First-principles data

We ran RPA@r²SCAN on ordered Al0.75In0.25Te (space group Pm-3m) and found that its excess enthalpy over a mechanical mixture of Fm-3m InTe and Fm-3m AlTe is 33.21 meV atom⁻¹.